First-principles data

According to r²SCAN ΔSCF on HSE06 geometries, a Si atom (bonded to 2 O at 1.60 to 1.62 Å, 1 H at 1.65 Å and 1 Si at 2.26 Å; bonded to the added H; 0.5 Å into the amorphous SiO2 from the interface) at interstitial H (charge +1; 0.2 Å into the Si from the interface) in a stack of SiO2/Si(001) (model 2) (remark: atoms' shifts narrowly missed their lab check; one small model of the interface; includes a wider rearrangement of the stack; atoms move off their sites; the frozen core made Si's shifts 12% too large in test molecules) has a defect-induced shift in the Si 2p binding energy of the same atom of 1.03 eV.